Computed values

GdAlCl6 (space group C2)
functional: r2SCAN+rVV10
total magnetic moment per atom: 0.9 μ_B/atom

Cr<sub>2</sub>NiPd<sub>6</sub> (space group Fmmm)
functional: r2SCAN
absolute value of eQV_zz/h at the nickel nucleus: 23.0 MHz
highest Ni NQR frequency: 12.1 MHz

Ti<sub>6</sub>Ga<sub>5</sub>Al (space group C2/m)
functional: r2SCAN
ε″ (interband, 3 eV): 14
ε″ (interband, 5 eV): 14

LaMnGa<sub>3</sub> (space group I-4m2)
functional: r2SCAN
electron occupation of the 5d subshell per lanthanum atom: 2.2
occupied La 5d band center relative to the Fermi level: -2.30 eV
electron occupation of the 4f subshell per lanthanum atom: 0.2
occupied La 4f band center relative to the Fermi level: -1.59 eV
electron occupation of the 3d subshell per manganese atom: 5.5
occupied Mn 3d band center relative to the Fermi level: -3.21 eV

Zr2Co3Cu (space group P63/mmc)
functional: r2SCAN
density of electronic states at ε<sub>F</sub>: 1.01 per eV per atom

Sc2Ti4Ni3N3 (space group C2/c)
functional: r2SCAN
nearest-neighbour Ti–N distance: 2.04 angstrom
nearest-neighbour Sc–N distance: 2.30 angstrom
nearest-neighbour Ti–Ni distance: 2.53 angstrom

C13H11NO (space group P-1)
functional: r2SCAN+rVV10
ΔE(VB1–VB2): 0.03 eV

HgZnPdF<sub>6</sub> (space group P-31c)
functional: r2SCAN
energy offset ΔE to the next same-spin valence band: 0.00 eV

Pb<sub>2</sub>CoPuO<sub>8</sub> (space group P2/m)
functional: r2SCAN
effective mass of holes in the c direction: 3.4 m0
effective hole mass parallel to b: 3.4 m0

C<sub>18</sub>H<sub>18</sub>N<sub>2</sub>O<sub>8</sub> (space group P-1)
functional: r2SCAN+rVV10
DOS effective mass m<sub>d</sub>* of the conduction band: 2.9 m0
effective density of states for electrons at T = 300 K: 1.2e+20 per cm³
splitting between the lowest and second-lowest conduction bands: 1.36 eV
valence-band density-of-states effective mass: 16 m0
effective density of states in the valence band at 300 K: 1.6e+21 per cm³
ΔE(VB1–VB2): 0.29 eV

fcc Pb
functional: r2SCAN
remark: metallic, and in good metals electrons carry most of the heat
carrier thermal conductivity at 300 K according to the Wiedemann–Franz law: 40 W m-1 K-1
ratio of bulk to shear moduli (K/G): 4.16
speed of sound (longitudinal): 2.30 km s⁻¹
S-wave velocity V<sub>S</sub>: 0.98 km s⁻¹
average speed of sound: 1.11 km s⁻¹
Debye temperature θ<sub>D</sub>: 105 K
κ<sub>L</sub>,min: 0.24 W m-1 K-1
lab value: longitudinal speed of sound 1960 m/s (bulk material), transverse speed of sound 701 m/s (polycrystal), Debye temperature 88 K (fcc, 298 K)

La<sub>2</sub>Au<sub>5</sub>Zn<sub>3</sub> (space group Ibam)
functional: r2SCAN
ħω_p: 3.83 eV
rms band velocity at the Fermi level: 4.86 ×10⁵ m/s
ρ<sub>0λ</sub> product: 17.4 ×10⁻¹⁶ Ω m²
smallest principal plasma frequency: 3.61 eV
ħω_p (max): 4.22 eV
resistivity scaling figure of merit ρλ for the best axis: 13.7 ×10⁻¹⁶ Ω m²

Ba<sub>2</sub>Pt<sub>6</sub>SiSb (space group C2/m)
functional: r2SCAN
EFG V<sub>zz</sub> (Sb): 5.97 ×10²¹ V/m²
asymmetry parameter of the electric field gradient at Sb: 0.31
absolute value of eQV_zz/h at the antimony nucleus: 78.3 MHz
highest Sb NQR frequency: 23.1 MHz

CoRu<sub>3</sub>As<sub>8</sub> (space group P2/m)
functional: r2SCAN
nearest-neighbour Co–As distance: 2.36 angstrom
nearest-neighbour Ru–As distance: 2.45 angstrom

Cu<sub>4</sub>Ag<sub>3</sub> (space group C2/m)
functional: r2SCAN
ħω_p: 8.15 eV
rms band velocity at the Fermi level: 11.3 ×10⁵ m/s
ρ<sub>0λ</sub> product: 8.61 ×10⁻¹⁶ Ω m²
smallest principal plasma frequency: 7.99 eV
ħω_p (max): 8.30 eV
resistivity scaling figure of merit ρλ for the best axis: 8.24 ×10⁻¹⁶ Ω m²

Fe2CoSi (space group Immm)
functional: r2SCAN
volume per atom: 11 Å^3/atom

Sr<sub>2</sub>In<sub>2</sub>Ga (space group C2/m)
functional: r2SCAN
ΔH<sub>f</sub>: -0.6 eV per atom

YCu<sub>4</sub>P<sub>2</sub> (space group P4<sub>2</sub>/mnm)
functional: r2SCAN
shear modulus: 61.3 GPa
Young's modulus: 159 GPa
Poisson's ratio: 0.30
density ρ: 6.85 g cm⁻³
B: 132 GPa
universal anisotropy index A^U: 0.33

La<sub>2</sub>MnO<sub>6</sub> (space group C2/c)
functional: r2SCAN+U
formation energy relative to the convex hull: 87 meV per atom
density ρ: 5.57 g cm⁻³

Sc<sub>2</sub>VRu<sub>5</sub>B<sub>2</sub> (space group P4/mbm)
functional: r2SCAN
shear modulus: 114 GPa
Young's modulus: 295 GPa
Poisson's ratio: 0.29
density ρ: 8.54 g cm⁻³
B: 239 GPa
universal anisotropy index A^U: 0.12

Ge2VF8 (space group P-1)
functional: HSE06
calculated E<sub>g</sub> (direct): 2.60 eV

LaScNiP<sub>2</sub> (space group P6<sub>3</sub>mc)
functional: r2SCAN
real relative permittivity (n² − k²) at 633 nm: 7.6
imaginary part of the dielectric function at 633 nm: 15

Li2Ca3N6 (space group Pmma)
functional: r2SCAN
Fermi-level DOS projected onto Ca 3d orbitals (per eV per Ca atom): 0.22
Fermi-level DOS projected onto N 2p orbitals (per eV per N atom): 0.29

PtGeSe3 (space group C2/m)
functional: r2SCAN+rVV10 shifted to the HSE06 gap
long-wavelength index of refraction: 2.98
high-frequency dielectric constant ε<sub>∞</sub>: 8.91
optical constant n at 589 nm: 3.52
optical anisotropy Δn in the long-wavelength limit: 0.338
birefringence at a wavelength of 589 nm: 0.306
energy at which direct absorption first reaches 1 per micrometre: 2.05 eV